Compound	Symmetry	System	Functional	Remark	Result
hafnium zirconium nitride (HfZrN₂)	P4/mmm	Na on the Hf site, 1 in 8	PBE	-	unit-cell edge length a 3.230 Å; lattice parameter c 4.570 Å; mean distance between the dopant and its 6 nearest neighbours 2.351 Å; volumetric strain based on volume per atom 0.218 %
KZn2Ga2	P4/nmm	-	PBE	-	unit-cell edge length a 4.440 Å; lattice parameter c 11.22 Å; D_calc 4.643 g cm⁻³; mean nearest-neighbour distance 2.810 Å; minimum interatomic distance 2.647 Å
cristobalite-type BPO₄	I4̄	Sn on the P site, 1 in 5	r²SCAN	-	unit-cell edge length a 4.441 Å; lattice parameter c 6.792 Å; mean distance between the dopant and its 4 nearest neighbours 1.936 Å; volumetric strain based on volume per atom 6.061 %
skutterudite LaRu₄P₁₂	-	Co on the Ru site, 1 in 8	r²SCAN	-	unit-cell edge length a 8.055 Å; mean distance between the dopant and its 6 nearest neighbours 2.298 Å; volumetric strain based on volume per atom -1.111 %
Ca-Sn-Pb compound CaSnPb₂	P4/mmm	-	r²SCAN	-	unit-cell edge length a 4.862 Å; lattice parameter c 4.879 Å
CdInAlO4	Imma	N substituting for O (next to 1 Al, 1 Cd and 2 In), 1 in 16	r²SCAN	-	unit-cell edge length a 5.974 Å; b 6.404 Å; lattice parameter c 8.927 Å; mean distance between the dopant and its 4 nearest neighbours 2.110 Å; volumetric strain based on volume per atom 0.366 %
scandium iron oxide (ScFeO₃)	R32	-	PBE	not the ground state	unit-cell edge length a 5.245 Å; lattice parameter c 14.20 Å
wurtzite GaN	P63mc	Zn substituting for Ga, 25% Zn	PBE	-	unit-cell edge length a 3.213 Å; lattice parameter c 5.317 Å; mean distance between the dopant and its 4 nearest neighbours 2.013 Å; volumetric strain based on volume per atom 1.004 %